First-principles data

Mg3SnSTe2Se (Cm) by LDA (VWN) (remark: doubtful: it includes the strain energy of another functional's geometry) -> mixing enthalpy with respect to Cm Mg₃SnSSe₃ and Cm Mg₃SnSTe₃ 20.24 meV per atom